Computed values

According to DFT-PBE, Ni2PCl (No. 115) ((001) in-plane biaxial strain of +1%) (remark: without LO-TO splitting) has a highest Γ-point phonon frequency of 469 cm^-1.
According to DFT-PBEsol, ThTc2Si2 (No. 139) (remark: without LO-TO splitting) has a highest Γ-point phonon frequency of 384 cm^-1.
At the MACE-MPA-0 (machine-learned potential) level, MnCrTi2 (Fm-3m) (remark: without LO-TO splitting) shows a highest Γ-point phonon frequency of 219 cm^-1.
At the DFT (LDA) level, GeSb2S4 (No. 160) (remark: without LO-TO splitting) shows a highest Γ-point phonon frequency of 297 cm^-1.